Simulation summary

* monoclinic ordered SnS<sub>1.5</sub>Se<sub>0.5</sub> in Cm, Cm ordering, 33% unlike pairs: PBE+D3(BJ) ΔE relative to the Cm ordered structure (38% unlike pairs) -0.731 meV per atom